Simulation summary

* Zr4C2O in C2/m, (100) surface: r2SCAN electron work function 4.42 eV
* orthorhombic Hf₂GeTe₂ (010) in Pnma: r2SCAN+D4 electron work function 4.85 eV